Task: estimate the DFT-r2SCAN result for NiCuZn4 (C2/m).
Answer: reflectance (450 nm) 56 %, reflectance (550 nm) 49 %, reflectance (633 nm) 57 % and reflectance (650 nm) 60 %

Task: estimate the DFT-r2SCAN result for SrMg3Ag9 (C2/m).
Answer: reflectance (450 nm) 83 %, reflectance (550 nm) 85 %, reflectance (633 nm) 86 % and reflectance (650 nm) 86 %